DFT results

When TiMoAs2 (space group P-3m1, no. 164) is calculated with r2SCAN meta-GGA, the PDOS(EF) of titanium 3d orbitals per eV per atom of Ti is 0.92, the PDOS(EF) of molybdenum 4d orbitals per eV per atom of Mo is 0.66, the PDOS(EF) of arsenic 4s orbitals per eV per atom of As is 0.006 and the PDOS(EF) of arsenic 4p orbitals per eV per atom of As is 0.099.